Calculated properties

Q: What does HSE06-D3(BJ)//r²SCAN+rVV10 give for the etch step (*Ge)2(*GeH)GeF + HF(g) + NH3(g) → (*Ge)(*GeH)GeF2 + *GeH + NH3(g) (HF breaking the Ge-Ge back bond, with NH3 as the proton's relay) on hydrogen-passivated Ge(100)-2×1 surface with one hydrogen atom on each dimer atom (1.28 nm² surface cell) (remark: r2SCAN+rVV10 missed its lab check on barriers; a higher saddle may lie on the way; the saddle covers only a later part of the step; the saddle covers only part of the step)?
A: The reverse barrier (from the adsorbed products) is 0.65 eV.

Q: What does r²SCAN + transition-state theory give for interstitial H in a non-crystalline In-Ga-Zn mixed oxide (In:Ga:Zn = 3:1:1 by moles of metal) (independent structural model 4 with 168 atoms) (remark: a learned potential made the glass; the activation energy is too high, to judge by measurements)?
A: The log10 of the defect's diffusivity in cm²/s (charge +1, at 100 °C) is -18.5, the log10 of the defect's diffusivity in cm²/s (charge +1, at 200 °C) is -15.1, the log10 of the defect's diffusivity in cm²/s (charge +1, at 300 °C) is -12.8 and the log10 of the defect's diffusivity in cm²/s (charge +1, at 400 °C) is -11.2.

Task: estimate the dielectric-dependent range-separated hybrid r²SCAN result for Se substitutional at the S site of freestanding single-layer 1T-SnS2 (remark: the defect holds the carrier little better than the perfect sheet does; a charge is only barely stable; such values missed their lab check).
Answer: transition level above valence band (+2/0) 0.60 eV, transition level below conduction band (+2/0) 2.99 eV and transition level relative to the vacuum level (+2/0) -7.43 eV

Task: estimate the transition-state theory on r²SCAN+rVV10 with RPBE's prefactor result for an isolated nickel adatom at an A step on Ni(111) (remark: this method missed its lab check on barriers; the prefactor is assumed, and may be tenfold off).
Answer: rate per path of descending the step by exchange (25 °C) 2.9e+06 s⁻¹, rate per path of descending the step by exchange (100 °C) 4.4e+07 s⁻¹, rate per path of descending the step by exchange (250 °C) 9.9e+08 s⁻¹ and rate per path of descending the step by exchange (400 °C) 5.6e+09 s⁻¹

Task: estimate the HSE06 result for vacant O site in amorphous In–Ga oxide (In:Ga = 2:1) (180-atom supercell, sample 2, E_F at the CBM, referenced to ½O2) (remark: a learned potential made the glass; not checked against measurements).
Answer: formation energy at the most stable site (charge +2) 1.66 eV and formation energy at the most stable site (charge 0) 2.66 eV

Q: What does harmonic transition-state theory on r²SCAN+rVV10//rev-vdW-DF2 give for dissociation of adsorbed CH3CH2CH into CH3CH2C* and H* on Al-terminated RuAl(100) (remark: the same calculation in rev-vdW-DF2 missed its lab check on barriers)?
A: The log10 of the forward rate constant in s⁻¹ (200 °C) is -0.5, the log10 of the forward rate constant in s⁻¹ (300 °C) is 1.8, the log10 of the forward rate constant in s⁻¹ (400 °C) is 3.5 and the log10 of the backward rate constant in s⁻¹ (300 °C, per site at unit coverages) is 7.6.

Q: What does r²SCAN+rVV10 give for Al-doped SrTiO3 perovskite with 1 Al on Ti sites and 1 interstitial hydrogen per 8 f.u. (lowest-energy configuration found, zero stress, space group P1, pseudocubic axes with a ≤ b ≤ c) (remark: not checked against measurements)?
A: The lattice constant a is 3.872 Å, the lattice constant b is 3.903 Å, the lattice constant c is 3.903 Å, the volume per formula unit is 58.99 Å³, the mean bond angle at the anions that join octahedra is 172.8 degrees and the largest deviation of a cell angle from 90° is 0.1 degrees.

Q: What does HSE06 ΔSCF on r²SCAN+rVV10 geometries give for a surface Hf atom (bonded to 6 O, and to 2 F of the adsorbate; 1.3 Å below the adsorbate-free surface's top heavy atom) beside the adsorbed product of the step MoF6 → MoF5* + F* on clean m-HfO2(-111) (adsorbed at a surface density of 0.76 × 10¹⁴ per cm²) (remark: its lab check passed, but had no case like this; the product may have lower forms; less sure for a transition metal in a compound)?
A: The core-level Hf 4f7/2 binding-energy shift (relative to the substrate's own line) is 0.30 eV.

Task: estimate the r²SCAN+rVV10 result for 2,2,6,6-tetramethyl-3,5-heptanedione (enol) adsorbed on hydroxylated α-Al2O3(0001), with 15.3 bridging OH per nm² (molecular adsorbate, areal density 0.73 nm⁻²).
Answer: deformation energy of the surface 0.04 eV, deformation energy of the adsorbate 0.05 eV, interaction energy of the deformed adsorbate and surface -1.09 eV and nonlocal dispersion term of the adsorption energy -0.58 eV

Q: What does r²SCAN+rVV10 give for an O atom (in CO; bonded to C) of reacted Mo(CO)6 (split into C5MoO5 (on Co) and CO (on Co)) on bare Co(0001) surface (adsorbed at a surface density of 1.19 × 10¹⁴ per cm²) (remark: other products may be lower)?
A: The bond length O-C is 1.18 Å and the height above the adsorbate-free surface's top heavy atom is 2.6 Å.

Task: estimate the ωB97M-V//PBE0-D3(BJ) result for the gas-phase reaction SiCl3(iPr-amd) → SiCl3 + iPr-amd (iPr-amd: N,N'-diisopropylacetamidinato) (remark: not checked against measurements).
Answer: bond dissociation enthalpy at 298 K 424.1 kJ/mol, Gibbs energy of reaction at 298 K and 1 bar 359 kJ/mol, Gibbs energy of reaction at 500 K and 1 bar 314 kJ/mol and Gibbs energy of reaction at 700 K and 1 bar 269 kJ/mol

Q: What does HSE06 on r²SCAN geometries give for an O atom (bonded to 1 In, 1 Ga and 2 Zn at 1.81 to 2.16 Å) in amorphous In-Ga-Zn-O (In:Ga:Zn = 1:1:2) (defect-free quenched configuration #3) (remark: such values missed their lab check; a learned potential made the glass)?
A: The quadrupole coupling C_Q of ¹⁷O is -1.69 MHz.

Task: estimate the r²SCAN with semicore states result for an O atom (bonded to 2 In and 1 Zn at 1.94 to 2.17 Å) in amorphous InGaZnO4 (cooled at 270 K/ps) (defect-free, quenched sample 8) (remark: such values missed their lab check; a learned potential made the glass).
Answer: quadrupole coupling C_Q of ¹⁷O 4.19 MHz

Q: What does PBE0-D3(BJ)/SMD//B3LYP-D4 give for the solution-phase reaction HF + SiH2(OSiH3)2 → SiH2F(OSiH3) + SiH3(OH) (solvent: water) (1 mol dm⁻³ in pure water, undissociated forms, no explicit solvent) (remark: checked against only a few measurements; the continuum hydrates HF too weakly)?
A: The Gibbs energy of reaction at 25 °C is -24.4 kJ/mol.

Task: estimate the HSE06 on r²SCAN+rVV10 geometries result for polar o-HfO2 co-doped on the cation sublattice with Lu (3.12%) and Nb (3.12%) (zero stress, single Hf30LuNbO64 SQS, homogeneous polarization switching via the tetragonal phase) (remark: not checked against measurements).
Answer: switching barrier 70.9 meV per formula unit

Q: What does LAK on r²SCAN geometries give for an In atom (bonded to 6 O; 3.73 Å from the defect) at interstitial H (charge +1; as a hydroxyl; nearest metals In at 2.6 Å, In at 2.6 Å, In at 3.0 Å, In at 3.1 Å and In at 3.2 Å) in amorphous In-Ga-Zn-O (In:Ga:Zn = 10:1:1) (remark: such values missed their lab check, which had only other elements; a learned potential made the glass; includes a lasting rearrangement of the glass)?
A: The quadrupole coupling C_Q of ¹¹⁵In is 226 MHz.

Task: estimate the rev-vdW-DF2 result for one Pt atom filling a single Si vacancy 1.6 Å beneath the Ni/Si-terminated (010) facet of NiSi (lattice parameters b < a < c) (remark: a host atom moved far off its site).
Answer: height of Pt above the clean surface's top atoms -1.28 Å, displacement of Pt from the lattice site 0.63 Å, distance from Pt to the nearest Si 2.33 Å, distance from Pt to the nearest Ni 2.47 Å, Bader charge of Pt -0.93 e and largest displacement of a host atom 1.40 Å

Q: What does r²SCAN give for a stack of pseudomorphic Si0.75Ge0.25 on Si(001) (interface ID: 2) (remark: the same calculation in HSE06 missed its lab check)?
A: The valence band offset (VBM of Si0.75Ge0.25 less that of Si) is 0.24 eV.

Q: What does rev-vdW-DF2 give for SiClOCH(CH2N(CH3)2)(CH3) adsorbed on Si-terminated NiSi2(111)?
A: The C-O bond length within the adsorbate is 1.49 Å, the O-Si bond length within the adsorbate is 1.84 Å and the Si-Cl bond length within the adsorbate is 2.14 Å.

Q: What does r²SCAN give for a Si dangling bond (backed by three O) with B in place of the Si near the interface of SiO2 on Si(110) (4.3 Å into the a-SiO2 from interface 2) (remark: one site in one model; not checked against measurements)?
A: The passivation reaction energy (negative if exothermic) exchanging atoms with α-rhombohedral B and Si (Fermi level at mid-gap of Si) is -1.45 eV.

Task: estimate the HSE06 result for Si on N's site next to interstitial H in β-Si3N4 (space group P63/m) (charge -1, spin 1/2, on the N site with 3 Si at a mean 1.74 Å, about C1 symmetry, nucleus: Si with 3 N at 1.77 to 1.78 Å and 1 Si at 2.22 Å, 2.22 Å from the atom with the most spin) (remark: this charge is never the stable one; the isotropic part lacks core polarization).
Answer: isotropic ²⁹Si hyperfine coupling a -388 MHz and axial ²⁹Si hyperfine coupling b (A∥ = a + 2b) -19.4 MHz

Q: What does rev-vdW-DF2 give for SiHF3 adsorbed on Si-terminated tetragonal WSi2(112) (remark: this method missed its lab check on binding energies)?
A: The harmonic free energy of adsorption at 10 Pa (200 °C) is 0.87 eV, the harmonic free energy of adsorption at 10 Pa (300 °C) is 1.08 eV and the harmonic free energy of adsorption at 10 Pa (400 °C) is 1.29 eV.

Task: estimate the r²SCAN+rVV10 result for the etch step *RuF3 + *F → RuF4(g) (the Ru is an adatom, and takes F from the terrace) on Ru(0001) with its terrace covered by 4.0 F per nm² (1.01 nm² surface cell) (remark: a structure isn't fully relaxed).
Answer: Bader charge of the reacting F atom at the transition state -0.63 e

Task: estimate the RPBE on r²SCAN geometries result for one impact of a neutral 25 eV Ar atom on pristine Si(100) in the p(2×2) asymmetric-dimer structure (incident along the normal, aimed at a point 0.1 Å from the middle of the widest gap between the top atoms, on a line that passes 2.00 Å from Si 1.4 Å below the top and 0.10 Å from Si 2.7 Å below the top, slab at 0 K, at the moment of the greatest force on the projectile) (remark: not checked against measurements; one trajectory, not a mean).
Answer: potential energy (relative to the slab at rest and the projectile far away) 13.96 eV

Task: estimate the r²SCAN result for an In atom (with a share of the trapped electrons; neighbours O at 2.10, 2.33, 2.44 and 2.46 Å; nearest metal Zn at 2.66 Å; 3.22 Å from the defect) at interstitial H (charge -1; as a hydroxyl; nearest metals In at 2.5 Å, Zn at 2.5 Å, In at 2.9 Å, Zn at 3.0 Å and In at 3.2 Å) in amorphous In-Ga-Zn-O (In:Ga:Zn = 2:2:1) (remark: such values missed their lab check, which had only other elements; a learned potential made the glass; metals trap two of the electrons, and in HSE06 such forms are almost never as stable as charge +1; includes a lasting rearrangement of the glass).
Answer: quadrupole coupling C_Q of ¹¹⁵In -357 MHz and field-gradient asymmetry η 0.74

Q: What does r²SCAN+rVV10 give for AlMe2(OiPr) adsorbed on a free monolayer of h-BN (coverage 0.74 per nm², intact) (remark: not checked against measurements; counts from the monomer, though the vapour can be largely dimers)?
A: The adsorption energy (negative if bound) is -0.67 eV.

Q: What does r²SCAN + Boltzmann transport with a constant mean free path give for Pd2In3 (space group P-3m1) (r2SCAN structure) (remark: this method missed its lab check)?
A: The apparent carrier density from the size of the mean Hall coefficient at 295 K is 2.56 ×10²² cm⁻³ and the Hall mobility at 295 K per nm of mean free path is 1.65 cm²/(V s).

Task: estimate the r²SCAN ΔSCF result for the H_i-N_i associate in wurtzite gallium mononitride (space group P63mc) (charge 0, atom: N with 1 H at 1.03 Å, 1 N at 1.44 Å and 2 Ga at 1.91 Å, part of the defect) (remark: such values missed their lab check).
Answer: core-level N 1s binding-energy shift (relative to the perfect crystal) 1.66 eV, initial-state part of the N 1s shift (relative to the perfect crystal) 0.96 eV and final-state (screening) part of the N 1s shift (relative to the perfect crystal) 0.70 eV

Task: estimate the rev-vdW-DF2 result for an adlayer of CH3C on Si/Ti-terminated C54-TiSi2(131) (axes a < b < c) (1.11 nm² cell).
Answer: work function (0.9 per nm²) 4.17 eV, mean Bader charge per adsorbate (0.9 per nm²) -1.45 e, work function (1.8 per nm²) 3.93 eV, mean Bader charge per adsorbate (1.8 per nm²) -1.78 e, work function (2.7 per nm²) 3.75 eV and mean Bader charge per adsorbate (2.7 per nm²) -1.66 e

Task: estimate the r²SCAN ΔSCF on r²SCAN+rVV10 geometries result for a C atom (in C2F3O2; bonded to 2 O and C) of the adsorbed product of the step OH* + CF3COOH → O2CCF3* + H2O on hydroxyl-covered monoclinic ZrO2(-111) with a bridging OH density of 4.5 × 10¹⁴ cm⁻² (adsorbed at a surface density of 0.75 × 10¹⁴ per cm²) (remark: its lab check passed, but had no case like this; the product may have lower forms; less sure, as electrons probably drifted into a level that the hole pulls down).
Answer: core-level C 1s binding energy (from the vacuum level of the adsorbate-free surface, calibrated to one measured line) 293.78 eV

Task: estimate the LC-ωPBE-D3(BJ)/SMD//B3LYP-D4 result for the H2O2-induced oxidation in water of the Ge–Si linkage in a GeF3–SiH3 cluster representing SiGe (3 extra explicit H2O, [etchant] = 1 M, multistep oxidation pathway) (remark: this method missed its lab check; no saddle was found, so a constrained structure stands in for it).
Answer: Gibbs energy of the first transition state relative to the separated reactants (Si-O forms, Ge-Si breaks and 2 H transfers, 25 °C) 30.1 kJ/mol

Task: estimate the PBEsol (partly with r²SCAN force constants) + T-matrix and Boltzmann transport result for a vacancy on P's site in zinc-blende GaP (space group F-43m) (charge +1, no free-carrier scattering, 1e20 defects/cm³) (remark: the same calculation in r2SCAN missed its lab check on dopants that give free carriers; the defect's scattering is probably a little low; a lower structure may have been missed; this charge state may not be the stable one; rough, as an atom is too loosely held to be harmonic).
Answer: lattice thermal conductivity at 200 K 25.0 W/(m K), lattice thermal conductivity at 400 K 16.9 W/(m K) and lattice thermal conductivity at 600 K 13.0 W/(m K)